[DFT-PBEsol] silicon (001) (clean, 2x1 reconstruction), band of the As-H stretch of AsH2 bonded to Si (the lower in wavenumber of 2 such; one mode per cell) at the reacting site after the step AsH3(g) → AsH2* + H* (at neighbouring atoms of two dimers in one row (bare Si and bare Ge)), 2.4 nm² supercell (remark: the product may have lower forms): harmonic wavenumber = 2026 cm-1